DFT results

YPdSb [P63mc] by r²SCAN+rVV10 -> shear elastic modulus 47 GPa, Young's modulus E 120 GPa